initially bare Cu(111), after adsorbing 6.1 F per nm², removal of one surface atom as CuF2(g), 0.66 nm² cell / rev-vdW-DF2//r2SCAN+rVV10 (remark: not checked against measurements; an upper bound) / E_removal (easiest site found, any ligands from the surface): 3.82 eV
HF-treated bixbyite In2O3(111) (bare before treatment, 6.8 HF/nm² adsorbed), removal of one surface atom as InF3(g), 1.78 nm² slab cell / r2SCAN+rVV10 (remark: not checked against measurements; a rebuilt layer, which a real surface needn't reach; an upper bound) / E_removal (easiest site found, any ligands from the surface): 5.33 eV
AlN(10-10), with one F on each top Al and one H on each top N, after adsorbing 4.3 HF per nm², removal of one surface atom as AlF3(g), 0.93 nm² cell / HSE06//r2SCAN+rVV10 (remark: not checked against measurements; a rebuilt layer, which a real surface needn't reach; an upper bound) / E_removal (easiest site found, any ligands from the surface): 2.19 eV
Si(111) terminated with 1 ML H (one per top Si atom) and carrying an extra 10.4 H/nm², removal of one surface atom as SiH2(g), 1.15 nm² slab cell / r2SCAN+rVV10 (remark: not checked against measurements; a rebuilt layer, which a real surface needn't reach; an upper bound) / E_removal (easiest site found, any ligands from the surface): 4.98 eV
GaN(0001) with 75% of the surface Ga atoms terminated by NH2 and 25% by NH3, after replacement of 2.9 NH2/nm² with F, removal of one surface atom as GaF3(g), 1.05 nm² slab cell / rev-vdW-DF2//r2SCAN+rVV10 (remark: not checked against measurements; an upper bound; the polar slab has an unscreened field) / E_removal (easiest site found, any ligands from the surface): 8.22 eV
siloxane-bridged (0001) surface of α-quartz SiO2, initially bare, after substitution of 2 Cl for each of 3.5 O atoms per nm², removal of one surface atom as SiCl4(g), 1.44 nm² slab cell / HSE06//r2SCAN+rVV10 (remark: not checked against measurements; a rebuilt layer, which a real surface needn't reach; an upper bound) / E_removal (easiest site found, any ligands from the surface): 4.15 eV
restructured pre-fluorinated rutile TiO2(110) carrying terminal and bridge-bonded F, following adsorption of 7.0 HF molecules per nm², removal of one surface atom as H2O(g), 1.15 nm² slab cell / rev-vdW-DF2//r2SCAN+rVV10 (remark: not checked against measurements; a rebuilt layer, which a real surface needn't reach; an upper bound; sensitive to the slab's thickness) / E_removal (easiest site found, any ligands from the surface): 1.10 eV
β-Si3N4(0001) with 5.3 HF/nm² adsorbed on a surface initially bearing 6.0 F/nm² and 6.0 NH/nm², removal of one surface atom as NH3(g), 1.50 nm² slab cell / r2SCAN+rVV10 (remark: not checked against measurements; a rebuilt layer, which a real surface needn't reach; an upper bound) / E_removal (easiest site found, any ligands from the surface): 0.85 eV
initially pristine wurtzite ZnO(10-10) with HBr adsorbed at 6.0 nm⁻², removal of one surface atom as ZnBr2(g), 1.34 nm² slab cell / r2SCAN+rVV10 (remark: not checked against measurements; a rebuilt layer, which a real surface needn't reach; an upper bound) / E_removal (easiest site found, any ligands from the surface): 1.73 eV
initially bare Au(100), after adsorbing 0.7 Br per nm², removal of one surface atom as AuBr(g), 1.34 nm² cell / rev-vdW-DF2//r2SCAN+rVV10 (remark: not checked against measurements; an upper bound) / E_removal (easiest site found, any ligands from the surface): 3.47 eV
rearranged form of hydroxylated hexagonal La2O3(0001), with OH, after adsorbing 6.7 HF per nm², removal of one surface atom as H2O(g), 1.20 nm² cell / r2SCAN+rVV10 (remark: not checked against measurements; a rebuilt layer, which a real surface needn't reach; an upper bound) / E_removal (easiest site found, any ligands from the surface): 1.25 eV
clean C(100)-(2×1) surface of diamond, with symmetric dimers, after uptake of 7.9 H atoms/nm², removal of one surface atom as CH2(g), 1.01 nm² slab cell / r2SCAN+rVV10 (remark: not checked against measurements; an upper bound; r2SCAN+rVV10's magnetism here may be an artefact) / E_removal (easiest site found, any ligands from the surface): 10.04 eV
4H-SiC(0001), with one H on each top Si atom, after adsorbing 4.1 HCl per nm², removal of one surface atom as SiHCl2(g), 0.98 nm² slab cell / RPBE//r2SCAN+rVV10 (remark: not checked against measurements; a rebuilt layer, which a real surface needn't reach; an upper bound; on the hexagonally stacked one of this polytype's two terraces) / E_removal (easiest site found, any ligands from the surface): 3.05 eV
bromine-exchanged hydroxylated α-Al2O3(0001) (15.3 bridging OH nm⁻², 10.2 nm⁻² of them replaced by Br), removal of one surface atom as AlBr3(g), 1.37 nm² slab cell / RPBE//r2SCAN+rVV10 (remark: not checked against measurements; a rebuilt layer, which a real surface needn't reach; an upper bound) / E_removal (easiest site found, any ligands from the surface): -0.10 eV
HF-modified β-Ga2O3(010) (1.5 HF nm⁻² adsorbed, hydroxylated starting surface with terminal/bridging OH = 5.8/5.8 nm⁻²), removal of one surface atom as H2O(g), 1.37 nm² slab cell / rev-vdW-DF2//r2SCAN+rVV10 (remark: not checked against measurements; an upper bound) / E_removal (easiest site found, any ligands from the surface): 0.93 eV
initially bare TiN(100), after adsorbing 16.8 Cl per nm², removal of one surface atom as TiCl4(g), 0.71 nm² cell / r2SCAN+rVV10 (remark: not checked against measurements; a rebuilt layer, which a real surface needn't reach; an upper bound; the slab may be too thin) / E_removal (easiest site found, any ligands from the surface): 0.53 eV
initially bare monoclinic HfO2(-111), after adsorbing 3.1 HCl per nm², removal of one surface atom as H2O(g), 1.31 nm² cell / HSE06//r2SCAN+rVV10 (remark: not checked against measurements; a rebuilt layer, which a real surface needn't reach; an upper bound) / E_removal (easiest site found, any ligands from the surface): 1.94 eV
HF/Ge(100) at a coverage of 1.6 HF per nm², starting from the clean p(2×2) buckled-dimer surface, removal of one surface atom as GeF(g), 1.28 nm² slab cell / HSE06//r2SCAN+rVV10 (remark: not checked against measurements; an upper bound) / E_removal (easiest site found, any ligands from the surface): 4.66 eV
Al(110) surface carrying 13.3 adsorbed iodine atoms per nm², with no termination before adsorption, removal of one surface atom as Al(g), 0.90 nm² slab cell / RPBE//r2SCAN+rVV10 (remark: not checked against measurements; a rebuilt layer, which a real surface needn't reach; an upper bound) / E_removal (easiest site found, any ligands from the surface): 1.57 eV
rearranged form of amorphous InGaZnO4 with OH, after adsorbing 5.2 HCl per nm², removal of one surface atom as H2O(g), 1.16 nm² cell / HSE06//r2SCAN+rVV10 (remark: not checked against measurements; a rebuilt layer, which a real surface needn't reach; an upper bound; one patch of a glass that a learned potential made) / E_removal (easiest site found, any ligands from the surface): 0.60 eV
RuAl(110) + 1.0 S/nm² (adsorbed on the bare surface), removal of one surface atom as Ru(g), 1.00 nm² slab cell / RPBE//r2SCAN+rVV10 (remark: not checked against measurements; an upper bound; r2SCAN+rVV10's magnetism here may be an artefact) / E_removal (easiest site found, any ligands from the surface): 6.98 eV
Ni(100) surface carrying 1.0 adsorbed nitrogen atoms per nm², with no termination before adsorption, removal of one surface atom as Ni(g), 0.96 nm² slab cell / r2SCAN+rVV10 (remark: not checked against measurements; an upper bound; its electronic state is in doubt) / E_removal (easiest site found, any ligands from the surface): 5.70 eV
GaAs(110) + 5.9 Cl/nm² (adsorbed on the bare surface), removal of one surface atom as GaCl(g), 1.35 nm² slab cell / rev-vdW-DF2//r2SCAN+rVV10 (remark: not checked against measurements; a rebuilt layer, which a real surface needn't reach; an upper bound) / E_removal (easiest site found, any ligands from the surface): 1.93 eV
Mo(110), with half a layer of O in threefold hollows (2×1), after adsorbing 10.7 F per nm², removal of one surface atom as MoOF4(g), 1.12 nm² cell / r2SCAN+rVV10 (remark: not checked against measurements; a rebuilt layer, which a real surface needn't reach; an upper bound) / E_removal (easiest site found, any ligands from the surface): 2.61 eV
2×1-reconstructed Si0.5Ge0.5(100) surface, one H per dimer atom, after 6.5 H per square nanometre are replaced by F, removal of one surface atom as SiF4(g), 1.23 nm² slab cell / r2SCAN+rVV10 (remark: not checked against measurements; a rebuilt layer, which a real surface needn't reach; an upper bound; one random arrangement of the alloy) / E_removal (easiest site found, any ligands from the surface): 1.75 eV
initially bare NiAl(110), after adsorbing 4.3 Br per nm², removal of one surface atom as Ni(g), 0.92 nm² cell / r2SCAN+rVV10 (remark: not checked against measurements; an upper bound) / E_removal (easiest site found, any ligands from the surface): 5.56 eV
Ag(111) surface carrying 10.4 adsorbed chlorine atoms per nm², with no termination before adsorption, removal of one surface atom as AgCl(g), 0.86 nm² slab cell / rev-vdW-DF2//r2SCAN+rVV10 (remark: not checked against measurements; a rebuilt layer, which a real surface needn't reach; an upper bound) / E_removal (easiest site found, any ligands from the surface): 1.89 eV
initially bare m-ZrO2(-111) at an oxygen replacement density of 5.3 nm⁻², with 2 Br taking the place of each O, removal of one surface atom as ZrBr4(g), 1.33 nm² slab cell / RPBE//r2SCAN+rVV10 (remark: not checked against measurements; a rebuilt layer, which a real surface needn't reach; an upper bound) / E_removal (easiest site found, any ligands from the surface): 0.63 eV
Ru(0001) surface carrying 7.9 adsorbed oxygen atoms per nm², with no termination before adsorption, removal of one surface atom as RuO3(g), 0.76 nm² slab cell / RPBE//r2SCAN+rVV10 (remark: not checked against measurements; an upper bound) / E_removal (easiest site found, any ligands from the surface): 6.14 eV
initially bare InP(110), after adsorbing 4.1 H per nm², removal of one surface atom as InH3(g), 1.47 nm² cell / RPBE//r2SCAN+rVV10 (remark: not checked against measurements; an upper bound) / E_removal (easiest site found, any ligands from the surface): 4.11 eV
HCl/SnO2(110) (rutile, 3.1 molecules nm⁻² adsorbed on the clean surface), removal of one surface atom as H2O(g), 1.29 nm² slab cell / HSE06//r2SCAN+rVV10 (remark: not checked against measurements; an upper bound; sensitive to the slab's thickness) / E_removal (easiest site found, any ligands from the surface): 3.30 eV
Ir(111) surface carrying 1.3 adsorbed nitrogen atoms per nm², with no termination before adsorption, removal of one surface atom as Ir(g), 0.76 nm² slab cell / rev-vdW-DF2//r2SCAN+rVV10 (remark: not checked against measurements; an upper bound) / E_removal (easiest site found, any ligands from the surface): 9.41 eV